First-principles data

Crystal  System  Functional  Remark  Thermodynamic threshold energy at 0 K [eV]
gas-phase dissociative ionization e⁻ + CH2OMe → HCHO⁺ + CH3 + 2 e⁻  parent molecule: methoxymethyl radical  ωB97M-V//ωB97X-D3(BJ)  not checked against measurements  11.13
RuH⁺ formation from gas-phase Ru(O)H (e⁻ + Ru(O)H → RuH⁺ + O + 2e⁻)  -  ωB97M-V//ωB97X-D3(BJ)  not checked against measurements; a ground state's spin is unsure  12.93
gas-phase dissociative electron attachment e⁻ + SiH3(StBu) → SiH2(StBu) + H⁻  -  ωB97M-V//ωB97X-D3(BJ)  not checked against measurements  3.04
dissociative electron attachment to gas-phase InF(OH)2 forming OH⁻ and InF(OH)  -  CCSD(T)//ωB97X-D3(BJ)  not checked against measurements  1.78
gas-phase ion-pair formation e⁻ + TiCl3(NHtBu) → TiCl2(NHtBu)⁺ (rearranged) + Cl⁻ + e⁻  -  PBE0-D3(BJ)//ωB97X-D3(BJ)  not checked against measurements  7.89
gas-phase dissociative electron capture by Sr(allyl) producing allyl⁻ and a free Sr atom  -  r2SCAN-D4//ωB97X-D3(BJ)  not checked against measurements  1.44
gas-phase DI process e⁻ + Ir(CO)2(NO) → 2e⁻ + Ir(CO)2⁺ + NO  -  CCSD(T)//ωB97X-D3(BJ)  not checked against measurements; a large triples correction; a ground state's spin is unsure  10.55
the gas-phase dissociative electron attachment e⁻ + ZrCl3I → ZrCl2I⁻ + Cl  -  CCSD(T)//ωB97X-D3(BJ)  not checked against measurements; a ground state's spin is unsure  3.36
gas-phase ion-pair formation e⁻ + MgCl(OSiMe3) → Mg(OSiMe3)⁺ (rearranged) + Cl⁻ + e⁻  -  B2GP-PLYP-D3(BJ)//ωB97X-D3(BJ)  not checked against measurements  8.29
gas-phase dissociative electron attachment e⁻ + SiMeBr2 → SiBr2⁻ + CH3  -  B2GP-PLYP-D3(BJ)//ωB97X-D3(BJ)  not checked against measurements  0.62
polar dissociation of an isolated CF3OO molecule to CF3⁺ and O2⁻ by electron impact  parent molecule: trifluoromethylperoxyl radical  r2SCAN-D4//ωB97X-D3(BJ)  not checked against measurements  10.32
the gas-phase dissociative electron attachment e⁻ + GeH(NH2)2 → GeH(NH2) + NH2⁻  -  B2GP-PLYP-D3(BJ)//ωB97X-D3(BJ)  not checked against measurements  1.20
ZnF2⁻ production from (ZnF2)2(g) by electron attachment with loss of neutral ZnF2  -  r2SCAN-D4//ωB97X-D3(BJ)  not checked against measurements  0.31
the gas-phase dissociative electron attachment e⁻ + SnI → Sn + I⁻  -  B2GP-PLYP-D3(BJ)//ωB97X-D3(BJ)  not checked against measurements; an atom's spin-orbit lowering may be too small  -0.09
the gas-phase dissociative ionization e⁻ + Hf(NEt2)2 → Hf(NEt2) + NEt2⁺ (rearranged) + 2 e⁻  -  B2GP-PLYP-D3(BJ)//ωB97X-D3(BJ)  not checked against measurements  8.98
loss of O⁻ from WOCl2 on gas-phase electron attachment to leave neutral WCl2  -  r2SCAN-D4//ωB97X-D3(BJ)  not checked against measurements; a ground state's spin is unsure  6.34
gas-phase dissociative ionization e⁻ + SiCl3(dmp) → SiCl3⁺ + dmp + 2 e⁻  dmp: 3-dimethylaminopropyl  r2SCAN-D4//ωB97X-D3(BJ)  not checked against measurements  11.54
MoO⁺ formation from gas-phase MoOF (e⁻ + MoOF → MoO⁺ + F + 2e⁻)  -  ωB97M-V//ωB97X-D3(BJ)  not checked against measurements; a ground state's spin is unsure  13.55
gas-phase dissociative ionization e⁻ + GaMe2(OH) → GaMe(OH)⁺ + CH3 + 2 e⁻  -  CCSD(T)//ωB97X-D3(BJ)  not checked against measurements  9.96
the gas-phase ion-pair formation e⁻ + ReO3F → ReO2F⁺ + O⁻ + e⁻  -  CCSD(T)//ωB97X-D3(BJ)  not checked against measurements; some of this molecule's thresholds have a large triples correction  14.65
the gas-phase dissociative ionization e⁻ + CF3NO → CF2NO⁺ (much stretched) + F + 2 e⁻  parent molecule: trifluoronitrosomethane  B2GP-PLYP-D3(BJ)//ωB97X-D3(BJ)  this method's mean absolute error is over its lab check's limit; a ground state's spin is unsure; DFT may falsely share the charge between the ion's pieces  13.75
electron-impact fragmentation of SiF2BrI gas into the cation SiF2Br⁺ and the atomic anion I⁻  -  CCSD(T)//ωB97X-D3(BJ)  not checked against measurements  8.63
the gas-phase dissociative ionization e⁻ + TaMe → Ta + CH3⁺ + 2 e⁻  -  CCSD(T)//ωB97X-D3(BJ)  not checked against measurements; an atom's spin-orbit lowering may be too small  12.25
gas-phase DI process e⁻ + Al(SH)3 → 2e⁻ + Al(SH)2⁺ + SH  -  B2GP-PLYP-D3(BJ)//ωB97X-D3(BJ)  not checked against measurements  11.02
gas-phase dissociative ionization e⁻ + Cu(acac)(C2H4) → Cu(acac)⁺ + C2H4 + 2 e⁻  acac: acetylacetonato  r2SCAN-D4//ωB97X-D3(BJ)  not checked against measurements; the double hybrid and the other functionals disagree  9.27
gas-phase dipolar dissociation C2F5CH2OH + e⁻ → CF3CF2CH2⁺ (rearranged) + OH⁻ + e⁻  parent molecule: 2,2,3,3,3-pentafluoro-1-propanol  PBE0-D3(BJ)//ωB97X-D3(BJ)  not checked against measurements  10.37
gas-phase dissociative electron attachment e⁻ + IrCp(C4H6) → Ir(C4H6)⁻ + Cp  ligand: butadiene  r2SCAN-D4//ωB97X-D3(BJ)  not checked against measurements  4.15
the gas-phase dissociative ionization e⁻ + ZrCl3(StBu) → ZrCl3 + StBu⁺ (rearranged) + 2 e⁻  -  ωB97M-V//ωB97X-D3(BJ)  not checked against measurements  9.89
the gas-phase dissociative ionization e⁻ + GaMe(SMe) → Ga(SMe)⁺ + CH3 + 2 e⁻  -  PBE0-D3(BJ)//ωB97X-D3(BJ)  not checked against measurements  9.43
the gas-phase dissociative electron attachment e⁻ + HfH(NMe2)3 → Hf(NMe2)3 + H⁻  -  ωB97M-V//ωB97X-D3(BJ)  not checked against measurements  2.87
gas-phase dissociative electron attachment e⁻ + Zr(NEt2) → Zr⁻ + NEt2  -  CCSD(T)//ωB97X-D3(BJ)  not checked against measurements; a ground state's spin is unsure; an atom's spin-orbit lowering may be too small  3.29
gas-phase ion-pair formation e⁻ + SnH2(SiH3) → SnH2⁺ (as loosely held pieces) + SiH3⁻ + e⁻  -  B2GP-PLYP-D3(BJ)//ωB97X-D3(BJ)  not checked against measurements  8.12